Calculated properties

CdS [I-4m2], neutral S interstitial, under +2% of biaxial strain in the (001) plane, 32-atom cell, Cd-rich by MACE-MPA-0 (machine-learned potential) -> formation energy 2.7 eV
Ti2TaAlC2 [P63/mmc], Mg substituting for Ti, 25% Mg by PBE -> density of states within about 0.4 eV of the Fermi level 0.425 states/eV per atom
Ga4Sb2AsP [No. 111] by LDA -> formation energy -0.2 eV per atom
RuNi, (100) film, about 8 Å thick ({111} on the underlying cubic axes), with Co for the outermost Ni by revPBE -> net magnetic moment 0.5 μB per atom
GeS2 [Fdd2] by HSE06 -> computed band gap 3.6 eV [experiment: GeS2 (phase not stated): band gap = 3.4 eV]
indium aluminum sulfide (InAlS3) [No. 9] by PBE+D3(BJ) -> mean electron effective mass 0.31 electron masses
yttrium aluminum oxide (YAl3O6) [No. 146], substitutional Ge impurity at the Al site (Ge_Al) (site 1 of 3), x_Ge = 8.33% by LDA -> net spin moment of the cell 0.927 μB, largest spin moment on one atom 0.190 μB
Nb2CN [No. 156], (11-20)-oriented surface, t_film = 9.9 Å by vdW-DF-C09 -> computed band gap 0.0 eV
titanium vanadium tungsten nitride (TiVW2N2) [No. 44], (100)-oriented surface, t_film = 4.2 Å by PBE -> surface energy 1.8 J/m²
NaLaGa8 [C2/m], (010) surface, 6.6 Å film by PET-OMAD-S (machine-learned potential) -> surface energy 0.7 J/m²
FeB-type titanium monosilicide [No. 62], (001)-oriented surface, t_film = 12.4 Å by BLYP -> work function 3.4 eV
PdPt3Se4S4 [P-1] by PBEsol -> mean distance from Pt to its 4 nearest neighbours 2.363 Å
GaAl2P3, (010) film, about 12 Å thick ({110} on the underlying cubic axes) by HSE06@PBE -> computed band gap 2.0 eV
half-Heusler lithium zinc nitride, neutral native N interstitial (N_i), 48-atom host supercell by PBE -> net spin moment of the cell 1.074 μB, largest spin moment on one atom 0.319 μB
indium gallium aluminum oxide (In2GaAlO6) [No. 1] by PBEsol -> lattice constant a 3.127 Å, lattice constant b 6.266 Å, lattice constant c 6.399 Å
Mg3S2Se [No. 156], substitutional As impurity at the S site (As_S) (site 2 of 2), 1 out of 8 by PBE (remark: doubtful: it includes the strain energy of another functional's geometry) -> substitution energy 3.3 eV